Calculations on the reaction IrF5* → IrF4* + F* on Al/Ir-terminated IrAl(110) with RPBE//rev-vdW-DF2 (remark: this method puts whole depositions too far uphill) yield a ΔE_r (each adsorbed species calculated separately) of -1.15 eV.
With BEEF-vdW on rescaled rev-vdW-DF2 geometries, we obtain for Ni/Si-terminated NiSi(111) with one Ni atom 4.0 Å below the surface replaced by W (cell edges b₀ < a₀ < c₀) (remark: the same calculation in rev-vdW-DF2 missed its lab check on pure metals) an incorporation energy of W in place of Ni with respect to crystalline W and ferromagnetic crystalline Ni of 1.80 eV.